DFT results

Compound & Space group & Method & Formation energy per atom [eV per atom] \\
\hline
Ca₂GeP₄Pt & Cmmm, No. 65 & DFT (r2SCAN) & -0.6 \\
Ca2Fe2As3P & Pm & DFT (r2SCAN) & -0.8 \\